Calculated properties

Hf3TiO8 [C2/m] | PET-OMAD-S (machine-learned potential) | volume per atom 11.8 Å3/atom